Simulation summary

| formula | symmetry | system | theory | remark | E_em for electron capture at q = +6 (vertical, if radiative) [eV] |
|---|---|---|---|---|---|
| monoclinic hafnium dioxide | P2₁/c | N replacing O (N(O)), O sublattice position coordinated by 3 Hf atoms, mean separation 2.08 Å, total spin magnetization 1 μB (charge state +6), 0 μB (charge state +5), metastable state of the +5 defect | DD-r2SCAN | it has rearranged away from the named sites; an unsure charge correction; such values missed their lab check | 3.78 |